DFT results

formula & case & theory & remark & result \\
\hline
reaction Mo((CH3)3CN)2(N(CH3)2)2* → Mo(CH3C(CH2)(CH3)N)((CH3)3CN)(N(CH3)2)2* + H* on Mo(321) precovered with 1.8 (CH3)3CN per nm² & surface cell area 1.67 nm² & harmonic transition-state theory on rev-vdW-DF2 & this method missed its lab check on clean surfaces' barriers; it may split as it lands; may be too fast, as any rise to the separated fragments isn't counted & log10(k_f/s⁻¹) at 200 °C 8.8; log10(k_f/s⁻¹) at 300 °C 9.4; log10(k_f/s⁻¹) at 400 °C 9.7 \\
SiH2I2(ad) → SiH2I(ad) + I(ad) on Ni/Si-terminated NiSi(111) precovered with 7.8 × 10¹⁴ Ni atoms/cm² & surface cell area 1.16 nm² & harmonic transition-state theory on r²SCAN+rVV10//rev-vdW-DF2 & the same calculation in rev-vdW-DF2 missed its lab check on clean surfaces' barriers; the surface itself rearranges; an adsorbate has partly split; an adsorbed state may be short-lived; it may split as it lands; the path may rise further; only an estimate, as no saddle converged; further bonds break past the saddle & log10(k_f/s⁻¹) at 200 °C 11.7; log10(k_f/s⁻¹) at 300 °C 11.8; log10(k_f/s⁻¹) at 400 °C 11.8 \\
the reaction Ru(C2H5)Cp(CO)2* + H* → RuCp(CO)2* + C2H6* on Ru(10-11) & - & harmonic transition-state theory on RPBE//rev-vdW-DF2 & the barrier may be far too high, as the path may not begin at the reactant's lowest pose & log10 of the forward rate coefficient in s⁻¹ per surface site at 200 °C, for unit coverages of the reactants -2.6; log10 of the forward rate coefficient in s⁻¹ per surface site at 300 °C, for unit coverages of the reactants 0.3; log10 of the forward rate coefficient in s⁻¹ per surface site at 400 °C, for unit coverages of the reactants 2.3; log10 k_b (s⁻¹ per site, unit coverages) at 300 °C -12.8 \\
elementary step CH2CHCHCH* + O* → CH2CHCCH* + OH* on Ir(100) & - & harmonic transition-state theory on rev-vdW-DF2 & this method missed its lab check on barriers & log10 of the forward rate coefficient in s⁻¹ per surface site at 200 °C, for unit coverages of the reactants 0.7; log10 of the forward rate coefficient in s⁻¹ per surface site at 300 °C, for unit coverages of the reactants 2.9; log10 of the forward rate coefficient in s⁻¹ per surface site at 400 °C, for unit coverages of the reactants 4.4; log10 k_b (s⁻¹ per site, unit coverages) at 300 °C -0.6 \\
the reaction cyclo[C(CHC)CH(O)CHCHCH]* → cyclo[C(CHC)CH(O)CHCCH]* + H* on Rh(100) & - & harmonic transition-state theory on rev-vdW-DF2 & this method missed its lab check on barriers & log10(k_f/s⁻¹) at 200 °C 4.9; log10(k_f/s⁻¹) at 300 °C 6.4; log10(k_f/s⁻¹) at 400 °C 7.5; log10 k_b (s⁻¹ per site, unit coverages) at 300 °C 9.1 \\
the reaction AlH3(N(CH3)3)* → AlH3* + N(CH3)3* on Al-terminated θ-CuAl2(001) precovered with 6.2 I per nm² & 1.46 nm² cell & harmonic transition-state theory on r²SCAN+rVV10//rev-vdW-DF2 & the same calculation in rev-vdW-DF2 missed its lab check on clean surfaces' barriers; the layer rearranges into a higher form than its reference, and a lower one may exist; the surface itself rearranges; no saddle, and the path may rise further; may be too fast, as any rise to the separated fragments isn't counted & log10(k_f/s⁻¹) at 200 °C 5.3; log10(k_f/s⁻¹) at 300 °C 6.8; log10(k_f/s⁻¹) at 400 °C 7.9 \\